Simulation summary

1. polar orthorhombic (Pca21) ZrO2 with uncompensated vacancies on 3.12% of the O sites, clamped to the polar phase's (111) plane at +2% biaxial strain, in its own lowest orientation, Zr32O62 cell: HSE06 on r²SCAN+rVV10 geometries (remark: not checked against measurements) energy relative to the polar Pca21 film 0.1 meV per formula unit